{"compound": "wurtzite ZnO", "space_group": "P63mc", "system": "vacancy of O next to a vacancy of Zn, charge +1, spin 1/2, about C1 symmetry, nucleus: Zn with 4 O at 1.93 to 1.99 Å, 1.99 Å from the atom with the most spin", "method": "r2SCAN on HSE06 geometries", "eQV_zz/h (⁶⁷Zn) [MHz]": 11.2, "net spin within the atom's Voronoi cell [electrons]": 0.012}
{"compound": "InGaZnO4", "space_group": "P2/m", "system": "Cr on Ga's site, Ga and Zn ordered in rows, charge +1, spin 1, about Cs symmetry, nucleus: Zn with 4 O at 1.96 to 2.01 Å, 3.23 Å from the atom with the most spin, mean of 2 alike", "method": "PBEsol on HSE06 geometries", "eQV_zz/h (⁶⁷Zn) [MHz]": -7.44, "net spin within the atom's Voronoi cell [electrons]": 0.004}